Calculations on WF6 adsorbed on a full inhibitor layer of acetic acid (bound by AcOH + OH* → C2H3O2* + H2O; 3.4 per nm²) on amorphous SiO2 with 4.1 OH per nm² (1.45 nm² cell) with transition-state theory on r2SCAN+rVV10 (remark: not checked against measurements; one patch of a glass that a learned potential made; the slab has a lower form; with estimated vibrations) yield a decadic logarithm of the molecular desorption rate constant in s⁻¹ at 250 °C of 12.5.

Calculations on tricarbonyl(1,3-cyclohexadiene)ruthenium adsorbed on a full inhibitor layer of acetic acid (bound by AcOH + NH2* → C2H3O2* + NH3; 4.3 per nm²) on a-Si<sub>3</sub>N<sub>4</sub> slab terminated by NH<sub>2</sub> (4.3 nm⁻²) and NH (4.3 nm⁻²) (in-plane cell area 1.16 nm²) with transition-state theory on HSE06-D3(BJ)//r2SCAN+rVV10 (remark: not checked against measurements; one patch of a glass that a learned potential made; the slab has a lower form; with estimated vibrations) yield a decadic logarithm of the molecular desorption rate constant in s⁻¹ at 250 °C of 11.9 and a decadic logarithm of the molecular desorption rate constant in s⁻¹ at 350 °C of 12.9.

Calculations on bis(tert-butylimido)bis(dimethylamido)molybdenum adsorbed on a full inhibitor layer of pyridine (bound by pyridine → C5H4N* + ½ H2; 4.5 per nm²), less one molecule per cell, on bare TiN(100) slab (in-plane cell area 1.78 nm²) with transition-state theory on optB88-vdW//r2SCAN+rVV10 (remark: not checked against measurements; with estimated vibrations) yield a decadic logarithm of the molecular desorption rate constant in s⁻¹ at 150 °C of 9.5, a decadic logarithm of the molecular desorption rate constant in s⁻¹ at 250 °C of 11.4 and a decadic logarithm of the molecular desorption rate constant in s⁻¹ at 350 °C of 12.8.

With transition-state theory on optB88-vdW//r2SCAN+rVV10, we obtain for HfCl4 adsorbed on a full inhibitor layer of (dimethylamino)trimethylsilane (bound by SiMe3(NMe2) → SiC5H14N* + ½ H2; 2.0 per nm²) on bare tungsten(110) (in-plane cell area 1.48 nm²) (remark: not checked against measurements; it binds more strongly between the inhibitors; with estimated vibrations) a decadic logarithm of the molecular desorption rate constant in s⁻¹ at 150 °C of 11.6 and a decadic logarithm of the molecular desorption rate constant in s⁻¹ at 250 °C of 12.6.

Calculations on (cyclopentadienyl)tris(dimethylamido)hafnium adsorbed on a full inhibitor layer of trimethylamine (bound by NMe3 → C3H8N* + ½ H2; 3.2 per nm²) on bare Ru(0001) (1.57 nm² cell) with transition-state theory on rev-vdW-DF2//r2SCAN+rVV10 (remark: not checked against measurements; with estimated vibrations) yield a decadic logarithm of the molecular desorption rate constant in s⁻¹ at 150 °C of 12.0.

Calculations on tetrakis(dimethylamido)molybdenum adsorbed on a full inhibitor layer of aniline (bound by aniline + OH* → C6H6N* + H2O; 4.5 per nm²), less one molecule per cell, on amorphous Al<sub>2</sub>O<sub>3</sub> surface with an OH density of 7.2 nm⁻² (in-plane cell area 1.11 nm²) with transition-state theory on rev-vdW-DF2//r2SCAN+rVV10 (remark: not checked against measurements; one patch of a glass that a learned potential made; the slab has a lower form; with estimated vibrations) yield a decadic logarithm of the molecular desorption rate constant in s⁻¹ at 150 °C of 12.7.